r²SCAN run on ordered W0.5Mo1.5C [No. 3], neutral vacant molybdenum site (site 1 of 3), 24-site supercell finished: mean outward shift of the defect site's first shell of neighbours = -0.056 Å, largest shift of a host atom = 0.118 Å
r²SCAN run on AgAuS4 [No. 13], neutral vacant silver site, 24-site supercell finished: mean outward shift of the defect site's first shell of neighbours = -0.066 Å, largest shift of a host atom = 0.157 Å